- C12H9ClFNO3 (P-1, No. 2): r²SCAN+rVV10 bulk-to-shear modulus ratio 2.29, longitudinal wave velocity 3.72 km s⁻¹, shear-wave speed cs 1.96 km s⁻¹, mean sound velocity vm 2.19 km s⁻¹, Debye characteristic temperature 307 K, minimal lattice thermal conductivity (k_min) 0.94 W/mK
- CaAg5F8 (calcium silver fluoride) (I-4, No. 82): r²SCAN bulk-to-shear modulus ratio 6.56, longitudinal wave velocity 3.29 km s⁻¹, shear-wave speed cs 1.17 km s⁻¹, mean sound velocity vm 1.33 km s⁻¹, Debye characteristic temperature 166 K, minimal lattice thermal conductivity (k_min) 0.55 W/mK
- Sc5Al3 (P4/mmm): r²SCAN (remark: metallic, and in good metals electrons carry most of the heat) bulk-to-shear modulus ratio 1.54, longitudinal wave velocity 6.70 km s⁻¹, shear-wave speed cs 3.95 km s⁻¹, mean sound velocity vm 4.38 km s⁻¹, Debye characteristic temperature 474 K, minimal lattice thermal conductivity (k_min) 1.1 W/mK
- MgHfIr4Zn2 intermetallic (P4/mmm, No. 123): r²SCAN (remark: metallic, and in good metals electrons carry most of the heat) bulk-to-shear modulus ratio 2.28, longitudinal wave velocity 4.62 km s⁻¹, shear-wave speed cs 2.43 km s⁻¹, mean sound velocity vm 2.72 km s⁻¹, Debye characteristic temperature 330 K, minimal lattice thermal conductivity (k_min) 0.88 W/mK
- MgHf2Co2Ir2Al (P-4m2, No. 115): r²SCAN (remark: metallic, and in good metals electrons carry most of the heat) bulk-to-shear modulus ratio 2.13, longitudinal wave velocity 4.80 km s⁻¹, shear-wave speed cs 2.58 km s⁻¹, mean sound velocity vm 2.88 km s⁻¹, Debye characteristic temperature 347 K, minimal lattice thermal conductivity (k_min) 0.91 W/mK
- Ba3Zn2As4 (barium zinc arsenide) (C2/m, No. 12): r²SCAN+rVV10 (remark: metallic, and in good metals electrons carry most of the heat) bulk-to-shear modulus ratio 1.62, longitudinal wave velocity 3.90 km s⁻¹, shear-wave speed cs 2.27 km s⁻¹, mean sound velocity vm 2.51 km s⁻¹, Debye characteristic temperature 248 K, minimal lattice thermal conductivity (k_min) 0.51 W/mK
- CaCuZnGa2 intermetallic (I-4m2, No. 119): r²SCAN (remark: metallic, and in good metals electrons carry most of the heat) bulk-to-shear modulus ratio 2.56, longitudinal wave velocity 4.41 km s⁻¹, shear-wave speed cs 2.23 km s⁻¹, mean sound velocity vm 2.50 km s⁻¹, Debye characteristic temperature 284 K, minimal lattice thermal conductivity (k_min) 0.71 W/mK
- Ba2Y2Mn4O11 (barium yttrium manganese oxide) (Cmmm, No. 65): r²SCAN+U bulk-to-shear modulus ratio 1.83, longitudinal wave velocity 6.57 km s⁻¹, shear-wave speed cs 3.70 km s⁻¹, mean sound velocity vm 4.11 km s⁻¹, Debye characteristic temperature 530 K, minimal lattice thermal conductivity (k_min) 1.5 W/mK
- SrGaAlS4 (P4/nbm): r²SCAN bulk-to-shear modulus ratio 1.58, longitudinal wave velocity 4.79 km s⁻¹, shear-wave speed cs 2.80 km s⁻¹, mean sound velocity vm 3.11 km s⁻¹, Debye characteristic temperature 322 K, minimal lattice thermal conductivity (k_min) 0.70 W/mK
- Mg5MnSb4 (P3m1): r²SCAN+rVV10 bulk-to-shear modulus ratio 2.28, longitudinal wave velocity 4.21 km s⁻¹, shear-wave speed cs 2.21 km s⁻¹, mean sound velocity vm 2.48 km s⁻¹, Debye characteristic temperature 251 K, minimal lattice thermal conductivity (k_min) 0.56 W/mK
- LaMgZn2Ga2 intermetallic (P-3m1, No. 164): r²SCAN (remark: metallic, and in good metals electrons carry most of the heat) bulk-to-shear modulus ratio 1.53, longitudinal wave velocity 4.67 km s⁻¹, shear-wave speed cs 2.76 km s⁻¹, mean sound velocity vm 3.06 km s⁻¹, Debye characteristic temperature 336 K, minimal lattice thermal conductivity (k_min) 0.77 W/mK
- VPd2Au2 intermetallic (I4/mmm, No. 139): r²SCAN (remark: metallic, and in good metals electrons carry most of the heat) bulk-to-shear modulus ratio 3.76, longitudinal wave velocity 3.97 km s⁻¹, shear-wave speed cs 1.76 km s⁻¹, mean sound velocity vm 1.99 km s⁻¹, Debye characteristic temperature 236 K, minimal lattice thermal conductivity (k_min) 0.66 W/mK
- Au2InTe3 (gold indium telluride) (Cc, No. 9): r²SCAN+rVV10 (remark: metallic, and in good metals electrons carry most of the heat) bulk-to-shear modulus ratio 4.77, longitudinal wave velocity 3.04 km s⁻¹, shear-wave speed cs 1.23 km s⁻¹, mean sound velocity vm 1.39 km s⁻¹, Debye characteristic temperature 131 K, minimal lattice thermal conductivity (k_min) 0.31 W/mK
- Rh4CuGe2 (rhodium copper germanide) (R-3m, No. 166): r²SCAN (remark: metallic, and in good metals electrons carry most of the heat) bulk-to-shear modulus ratio 2.64, longitudinal wave velocity 5.50 km s⁻¹, shear-wave speed cs 2.76 km s⁻¹, mean sound velocity vm 3.10 km s⁻¹, Debye characteristic temperature 381 K, minimal lattice thermal conductivity (k_min) 1.0 W/mK
- ZrCuAuAl intermetallic (P63mc, No. 186): r²SCAN (remark: metallic, and in good metals electrons carry most of the heat) bulk-to-shear modulus ratio 2.28, longitudinal wave velocity 4.95 km s⁻¹, shear-wave speed cs 2.61 km s⁻¹, mean sound velocity vm 2.91 km s⁻¹, Debye characteristic temperature 338 K, minimal lattice thermal conductivity (k_min) 0.86 W/mK
- Mg5Au6Ga (Immm): r²SCAN (remark: metallic, and in good metals electrons carry most of the heat) bulk-to-shear modulus ratio 3.30, longitudinal wave velocity 3.50 km s⁻¹, shear-wave speed cs 1.63 km s⁻¹, mean sound velocity vm 1.83 km s⁻¹, Debye characteristic temperature 211 K, minimal lattice thermal conductivity (k_min) 0.56 W/mK